| Formula | Case | Theory | Remark | Core-level C 1s binding-energy shift (relative to C bonded to H, C and 2 Co in gaseous CCTBA) [eV] |
|---|---|---|---|---|
| hydroxylated monoclinic ZrO2(-111), with 4.5 bridging OH per nm² | C atom (bonded to H, C and 2 Co) of intact adsorbed dicobalt hexacarbonyl tert-butylacetylene, coverage 0.75 per nm² | HSE06 ΔSCF on r2SCAN+rVV10 geometries | not checked against measurements; at best metastable, as a reacted form is lower; less sure, as electrons probably drifted into a level that the hole pulls down | -0.83 |